r2SCAN ΔSCF on r2SCAN+rVV10 geometries predicts that an O atom (in C4H10AlO3; bonded to H and O; donating an H bond to O) of the adsorbed product of the step O-AlEt2* + O3 → O-AlEt(CH2CH2-OOOH)* (earlier: AlEt3 monomer binds at O-H and loses Et as C2H6) on (101)-oriented α-cristobalite SiO$_2$ with a single-silanol surface concentration of 4.9 × 10¹⁴ cm⁻² (coverage 0.61 per nm²) (remark: its lab check passed, but had no case like this; the product may have lower forms) has an O 1s XPS shift due to initial-state effects, measured from the substrate's own peak of 1.25 eV.

HSE06 ΔSCF on r2SCAN+rVV10 geometries gives a C atom (in C12H30N4W; bonded to 3 H and C; 4.7 Å above the adsorbate-free surface's top heavy atom; one of 3 alike) of reacted W(NtBu)2(NMe2)2 (turned into C12H31N4OW (with OH from the slab, on Hf and O)) on hydroxylated ($\bar{1}$11) surface of monoclinic HfO$_2$ with 2.3 terminal and 2.3 bridging OH groups per nm² (coverage 0.57 per nm²) (remark: its lab check passed, but had no case like this; other products may be lower) a C 1s core ionization energy (relative to the vacuum level of the surface with no adsorbate, calibrated using one experimental peak) of 290.12 eV.